Computed values

r2SCAN+rVV10 gives a surface Si atom (bonded to 3 Ge, and to Si of the adsorbate; 0.1 Å above the adsorbate-free surface's top heavy atom) beside the adsorbed product of the step Si-H* + SiMe3(NMe2) → Si-SiMe3* + HNMe2 on H/Si₀.₅Ge₀.₅(100)-(2×1) with two H per dimer, one on each atom (coverage = 0.82/nm2) (remark: one random arrangement of the alloy; the product may have lower forms) a min. Si-Ge bond distance of 2.40 Å, a maximum bond distance r_max(Si–Ge) of 2.45 Å and a distance from Si to the bonded Si atom of the adsorbate of 2.36 Å.